formula; system; theory; remark; result
surface reaction Al(N(CH3)2)3F(ads) → Al(N(CH3)2)2F(ads) + N(CH3)2(ads) on RuAl(110) with mixed Al/Ru termination; -; optB88-vdW//rev-vdW-DF2; this method puts whole depositions too far uphill; reaction energy with each species adsorbed separately -0.36 eV
reaction Hf(MeCp)(NH2)* → Hf(NH2)* + (MeCp)* on Hf/N-terminated HfN(100); -; rev-vdW-DF2; this method puts whole depositions too far uphill; reaction energy with each species adsorbed separately 1.37 eV
reaction CH3C(O)CHC(CH2)O* + O* → CH2C(O)CHC(CH2)O* + OH* on the Rh(100) surface; -; r2SCAN+rVV10//rev-vdW-DF2; not checked against measurements; reaction energy with each species adsorbed separately -0.54 eV
the reaction SiH2I2* → SiH2I* + I* on Si-terminated C54-TiSi2(111) precovered with 5.9 I per nm²; 1.36 nm² cell; RPBE//rev-vdW-DF2; "not checked against measurements; the surface itself rearranges; the layer has a lower arrangement that the search missed"; reaction energy with each species adsorbed separately 0.92 eV
the reaction Al(N(CH3)2)I* → Al(N(CH3)2)* + I* on Al/Cu-terminated η2-CuAl(001) (axes b < c < a); -; RPBE//rev-vdW-DF2; this method puts whole depositions too far uphill; reaction energy with each species adsorbed separately 0.22 eV
reaction Mo((CH3)3CNH)((CH3)3CN)N* → Mo((CH3)3CN)N* + (CH3)3CNH* on Mo/N-terminated β-Mo2N(001); -; r2SCAN+rVV10//rev-vdW-DF2; "this method puts whole depositions too far uphill; the program warned about an electronic state"; reaction energy with each species adsorbed separately 0.57 eV
otherwise H-terminated Si(001)-(2×1); "reaction GeCl3* + H* → GeCl2* + HCl(g) (elimination from an adsorbed fragment; the group's Cl leaves with the other site's H) at the two atoms of one dimer (Si-GeCl3 and Si-H), A_cell = 2.36 nm²"; HSE06-D3(BJ)//r2SCAN+rVV10; not checked against measurements; best-site reaction energy to the separated products 2.12 eV
the reaction HCN* → CN* + H* on Al-terminated D023-ZrAl3(110); -; r2SCAN+rVV10//rev-vdW-DF2; not checked against measurements; reaction energy with each species adsorbed separately 0.22 eV
decomposition of adsorbed SiHI3 to adsorbed SiI3 and adsorbed H on the silicon-terminated (10-11) face of hexagonal MoSi2; -; RPBE//rev-vdW-DF2; "not checked against measurements; the surface itself rearranges; an adsorbate has partly split"; reaction energy with each species adsorbed separately -0.69 eV
otherwise clean InN(10-10) surface; "reaction AlCl3(g) + NH2* → NH(AlCl2)* + HCl(g) (exchange with a surface group; the two bonds swap partners) at a surface In atom, with an H-terminated N neighbour, 1.61 nm² supercell"; r2SCAN+rVV10; "not checked against measurements; other bonds change too; the surface rearranged as it relaxed"; "reaction energy ΔE, separated reactants → separated products -1.55 eV; energy change from separated reactants to products still adsorbed on the surface -2.48 eV; energy cost of desorbing the gaseous product from the surface 0.93 eV"
dissociation of adsorbed SiH2Cl2 into adsorbed SiHCl2 and H on CO-precovered Co/Si-terminated CoSi(100) (3.4 CO/nm²); slab cell with a surface area of 1.17 nm²; r2SCAN+rVV10//rev-vdW-DF2; "not checked against measurements; the slab's lower magnetic state isn't used"; reaction energy with each species adsorbed separately -0.02 eV
clean (110) surface of InAs; "etch step (*AsH)(*Cl)InCl2 → the surface without it + InCl3(g) (InCl3 leaving; once the site has reacted with 3 HCl), 1.57 nm² slab cell"; RPBE//r2SCAN+rVV10; "not checked against measurements; it's only for a move to another site"; energy change of the surface reaction up to the adsorbed products, without desorption 0.00 eV
(100) surface of Si0.5Ge0.5 in the 2×1 reconstruction with one Cl at each end of every dimer; "etch step (*Si)2SiCl2 + HCl(g) → (*Si)SiCl3 + *SiH (HCl breaking the Si-Si back bond; once the site has reacted with 1 HCl), Si site with initial bond lengths Si–Cl 2.06 and 2.07 Å, Si–Si 2.36 and 2.38 Å, cleavage of the 2.38 Å bond, 1.22 nm² surface cell"; r2SCAN+rVV10; "not checked against measurements; includes the strain of a crowded layer; one random arrangement of the alloy; other bonds change too"; reaction energy from separated reactants to product 0.75 eV
β-Si3N4(0001) with 6.0 NH2 and 6.0 NH per nm²; "etch step (*N)2TiF2 + HCl(g) → (*N)TiClF2 + *NH (HCl breaking the Ti-N back bond; once the site has reacted with 1 HF; Ti in place of the reacting Si atom; the site also has a dative bond to *NH2), 1.50 nm² cell"; rev-vdW-DF2//r2SCAN+rVV10; not checked against measurements; reaction energy from separated reactants to product -1.26 eV
OH-terminated α-cristobalite SiO2(101), 4.9 single SiOH/nm²; "reaction O-Mg(C5H5)* + O3 → O-Mg(C5H5O3)* (oxidant's insertion; following O-H* + MgCp2 → O-Mg(C5H5)* + CpH; the grafted Mg is bonded to one O and one OH of the surface), in-plane supercell area 1.63 nm²"; RPBE//r2SCAN+rVV10; "not checked against measurements; other bonds change too"; reaction energy relative to the separated reactants -2.22 eV
the reaction CH3CNC(CH2)CH2* → CH3CNC(CH)CH2* + H* on Al/Cu-terminated θ-CuAl2(101); -; optB88-vdW//rev-vdW-DF2; not checked against measurements; reaction energy with each species adsorbed separately 0.59 eV